Calculated properties

We ran RPBE//rev-vdW-DF2 on the reaction Rh(Me-amd)(CO)2* → Rh(CO)2* + Me-amd* on Rh(111) precovered with 10.2 O per nm² (1.57 nm² cell, Me-amd: N,N'-dimethylacetamidinate) (remark: DFT didn't follow the whole path) and found that its TS energy vs. gas-phase reactant is 2.16 eV. We ran HSE06 (relaxed in HSE06) on fluorine substituting for oxygen in amorphous indium gallium zinc oxide (In:Ga:Zn = 1:4:1) (O site with bonds to Ga (1.87, 2.10 Å) and In (2.18 Å) before defect formation, ε$_F$ at the CBM, μ = ½E(F$_2$) and ½E(O$_2$)) (remark: a learned potential made the glass; not checked against measurements; one site in one model) and found that its E^f (q = +1) is -1.56 eV. When adsorbed SiH$_2$I$_2$ on NiSi(111) (mixed Ni/Si termination, CH$_2$CHCH$_2$ precoverage 1.7 nm⁻²) (periodic surface cell of 1.16 square nanometres) is calculated with optB88-vdW//rev-vdW-DF2 (remark: the same calculation in rev-vdW-DF2 missed its lab check on clean surfaces; an adsorbed state may be short-lived; it may split as it lands; it binds differently on the clean surface), the change in adsorption energy relative to the clean surface (positive = weaker binding) is 0.01 eV. When the band of the skeletal bend at CH bonded to two C and Ru (mixed with the antisymmetric Ru-C stretch of CH bonded to two C and Ru; skeletal bend at C bonded to two C, Ir and Ru; the lower in wavenumber of 2 such; 4 modes per cell) at the reacting site after the step RuCp2 → C10H9Ru* + H* (RuCp2 dissociates at a C-H bond of a ring) on Ir(111) with fcc-site O at one-quarter-monolayer coverage in a (2×2) arrangement (slab model with a cell area of 1.0 nm²) is calculated with r²SCAN+rVV10 (remark: such values missed their lab check in r2SCAN+rVV10; the product may have lower forms), the intensity-weighted band center in the harmonic approximation is 588 cm⁻¹ and the harmonic frequency with H replaced by D is 530 cm⁻¹. We ran r²SCAN molecular dynamics on the recoil ejection of O from the surface of pristine rutile TiO$_2$(110) (outermost O held by 2 O-Ti bonds to the surface, knocked at 50° to the outward normal with a random open azimuth, 11.1 eV recoil, single trajectory, 1.15 nm² slab cell, 0 K) and found that its upward displacement of the O atom at 7.31 fs is 0.52 angstrom, its upward displacement of the O atom at 17.29 fs is 1.03 angstrom, its upward displacement of the O atom at 34.46 fs is 1.52 angstrom, its upward displacement of the O atom at 59.36 fs is 2.04 angstrom and its upward displacement of the O atom at 83.94 fs is 2.51 angstrom. We ran G0W0@ωB97X-D3(BJ)//ωB97X-D3(BJ) on gaseous AlBr3(CO) (name: tribromo(carbonyl)aluminium) and found that its ionization energy of occupied level 1, counted from the highest, degenerate levels grouped is 10.6 eV. We ran r²SCAN on HSE06 geometries on an iridium substitutional on silicon (Ir$_{\mathrm{Si}}$) in 4H-silicon carbide (4H polytype, charge -1, spin 1, on the hexagonal site of Si, about Cs symmetry, nucleus: C with 3 Si at 1.84 to 1.85 Å and 1 Ir at 2.04 Å, 2.04 Å from the atom with the most spin) (remark: the ground state is unsure) and found that its Voronoi atomic spin population ρ is 0.162 electrons. We ran DFT-r2SCAN on Ag at the Σ5 (310)[001] symmetric tilt grain boundary in bcc W (substituting for W 1.2 Å from the boundary plane, one solute atom per 0.79 nm²) (remark: this method missed its lab check) and found that its solute segregation energy, referenced to a substitutional site in bulk W (negative values favour segregation) is -0.87 eV. When polar o-HfO$_2$ co-doped on the cation sublattice with Mg (6.25%) and Nb (12.5%) (mechanically free, single Hf$_{26}$Nb$_4$Mg$_2$O$_{64}$ SQS, monodomain, long axis as 1, polarization as 3, sign of P taken from the fluorite reference) is calculated with r²SCAN+rVV10 (remark: not checked against measurements), the stiffness matrix element C44 is 90 GPa, the stiffness matrix element C55 is 88 GPa and the stiffness matrix element C66 is 129 GPa. We ran DFT-r2SCAN on interstitial Co in cubic Sc2O3 (Ia-3) and found that its closest cobalt–oxygen distance, charge state +4 is 1.90 angstrom, its closest cobalt–oxygen distance, charge state +3 is 1.95 angstrom, its closest cobalt–oxygen distance, charge state +2 is 2.08 angstrom, its closest cobalt–oxygen distance, charge state +1 is 2.13 angstrom, its closest cobalt–oxygen distance, charge state -1 is 1.87 angstrom and its closest cobalt–oxygen distance, charge state -2 is 1.85 angstrom. When the reaction of TaHCl$_4$ with H$_2$ to form TaH$_2$Cl$_3$ and HCl in the gas phase is calculated with ωB97M-V//ωB97X-D3(BJ) (remark: this method missed its lab check on activation energies), the ΔH‡(298 K) relative to separated reactants on the singlet surface is 132.6 kJ/mol. We ran HSE06 on r²SCAN+rVV10 geometries on polar orthorhombic (Pca21) HfO2 with Gd on 6.25% of the cation sites and compensating vacancies on 1.56% of the O sites (clamped to the polar phase's (111) plane at -2% biaxial strain, in its own lowest orientation, one quasi-random Hf30Gd2O63 cell) (remark: not checked against measurements; 4f levels left out) and found that its highest occupied level relative to that of the polar Pca2_1 film, aligned at the anions is 0.00 eV and its conduction band edge relative to that of the polar Pca21 film, with levels aligned at the anions is 0.00 eV. When F on O's site next to Ge on Zr's site in monoclinic ZrO2 (P21/c) (charge 0, spin 1/2, on the O site with 3 Zr at a mean 2.09 Å, about C1 symmetry, nucleus: O with 1 Ge at 1.83 Å and 2 Zr at 2.07 to 2.17 Å, 1.83 Å from the atom with the most spin) is calculated with r²SCAN on HSE06 geometries (remark: this charge is never the stable one; in a test radical the isotropic part was over 25% off the all-electron value), the isotropic hyperfine interaction with the oxygen-17 nucleus is -43.7 MHz and the anisotropic part b of the ¹⁷O hyperfine interaction (A∥ = a$_{iso}$ + 2b) is -11.6 MHz. When an O atom (bonded to 3 In; 2.80 Å from the defect) at interstitial H (charge -1; as H on metal; nearest metals In at 1.8 Å, In at 1.9 Å, Ga at 2.8 Å, In at 3.1 Å and In at 3.4 Å) in amorphous In-Ga oxide (In:Ga = 3:1) is calculated with DFT-r2SCAN (remark: such values missed their lab check; a learned potential made the glass; usually not the lowest form at this charge), the C_Q (e²qQ/h) of ¹⁷O is 6.45 MHz and the asymmetry η$_Q$ of the quadrupole coupling tensor is 0.33. We ran PBEsol on rescaled r²SCAN geometries on a free-standing 1.13 nm thick (110) film of ZrN (Fm-3m) (7 atomic layers, 300 K, current along [001]) (remark: not checked against measurements) and found that its conductance per unit width in the ballistic limit is 12.1 G₀/nm, its specific ballistic conductance G$_b$/A is 0.835 ×10¹⁵ S/m², its conductance per unit cross section relative to bulk in the ballistic limit is 0.789, its conductivity normalised by its bulk value at the same constant τ is 0.545 and its percentage of ballistic conductance carried by majority-spin electrons is 51 %. We ran HSE06 on r²SCAN+rVV10 geometries on a 4-layer stack of GaS in AbbA BccB CbbC BaaB stacking (sites lettered from the bottom, anions in capitals) (remark: not checked against measurements) and found that its calculated electronic band gap is 2.54 eV. When the gas-phase dissociative electron attachment e⁻ + SeH(NEt2) → Se(NEt2) + H⁻ is calculated with B2GP-PLYP-D3(BJ)//ωB97X-D3(BJ) (remark: not checked against measurements), the reaction threshold energy from thermochemistry at 0 K is 2.07 eV. When oxygen trapped by the nitrogen vacancy in diniobium nitride (Nb$_2$N) (#162) (symmetry-distinct N site of lowest energy, O–Nb coordination number 6, vacancy creation included, O$_2$ gas and elemental N as reservoirs) is calculated with DFT-r2SCAN (remark: not checked against measurements), the heat of solution without zero-point correction is -0.75 eV and the ZPE-corrected solution energy is -0.72 eV. When wurtzite-structure Al$_{0.75}$Sc$_{0.25}$N with 6.25% cation-site occupancy by silicon and 2.08% charge-compensating metal-site vacancies ((0001) film, +1% biaxial strain, one Al$_{32}$Sc$_{12}$Si$_3$N$_{48}$ SQS, lowest-barrier unconstrained switching path found, 48 f.u.) is calculated with r²SCAN+rVV10, the transition-state cell volume normalized per cation site is 22.54 Å³, the c/a ratio at the saddle point is 1.524 and the calculated electronic band gap (at the transition state) is 3.19 eV. We ran DFT-r2SCAN on a Zn atom (bonded to 4 O at 1.89 to 2.01 Å) in amorphous gallium zinc oxide with an atomic Ga:Zn ratio of 1:1 (quenched, defect-free, sample ID 4) (remark: such values missed their lab check; a learned potential made the glass) and found that its QCC C_Q for Zn-67 is -18.1 MHz and its asymmetry η$_Q$ of the quadrupole coupling tensor is 0.41. We ran LAK ΔSCF on r²SCAN geometries on an O atom (neighbours Ga at 1.86 Å (which has 4 O), Zn at 1.96 Å (4 O), Ga at 2.02 Å (5 O), In at 2.46 Å (5 O); 2.75 Å from the defect) at an O vacancy holding one H (charge -1; as H on metal; the missing O was bonded to 1 In and 2 Ga; nearest metals Ga at 1.9 Å, In at 2.0 Å, Ga at 2.5 Å, Zn at 2.7 Å and In at 3.1 Å) in amorphous In-Ga-Zn oxide (In:Ga:Zn = 1:2:1) (remark: not checked against measurements; a learned potential made the glass; metals trap two of the electrons, and in HSE06 such forms are almost never as stable as charge +1; includes a lasting rearrangement of the glass; without the cell's charged background, about 0.2 eV higher per unit of positive charge) and found that its O 1s core-level shift (CLS) from the mean O binding energy in the pristine film is 0.06 eV. When a selenium substitutional on oxygen (Se$_{\mathrm{O}}$) in tetragonal barium titanate (#99) (Wyckoff position 1b, coordinated by 2 Ti at an average distance of 2.05 Å, chemical potentials referenced to the elemental phases (Δμ$_i$ = 0)) is calculated with r²SCAN with HSE06 band edges (remark: the perfect host is probably unstable at 0 K; not checked against measurements), the midgap formation energy is 5.77 eV and the thermodynamically stable charge state at E$_F$ = E$_{VBM}$ + E$_g$/2 is 0.00 e. We ran r²SCAN+rVV10 on the band of the Hf-F stretch of F bonded to two Hf (mixed with the antisymmetric Hf-F stretch of F bonded to three Hf; the higher in wavenumber of 2 such; 9 modes per cell) on fluorinated monoclinic HfO2(-111), with 18.3 F per nm² (slab model with a cell area of 1.3 nm²) (remark: such values missed their lab check in r2SCAN+rVV10) and found that its intensity-weighted band center in the harmonic approximation is 547 cm⁻¹. We ran DFT-r2SCAN on an O atom (bonded to 2 In and 1 Ga; 2.40 Å from the defect) at interstitial H (charge +1; as a hydroxyl; nearest metals Ga at 2.4 Å, Ga at 2.5 Å, Zn at 2.8 Å, In at 3.4 Å and Zn at 3.5 Å) in amorphous In-Ga-Zn oxide (In:Ga:Zn = 1:3:6) (remark: not checked against measurements; a learned potential made the glass; without the cell's charged background, about 0.2 eV higher per unit of positive charge; with the core hole its sign may differ) and found that its O 1s XPS binding energy shift (initial-state approximation) referenced to the mean of all O sites in the defect-free film is -0.27 eV and its initial-state ΔBE(O 1s) vs. the same atom without the defect is 0.26 eV.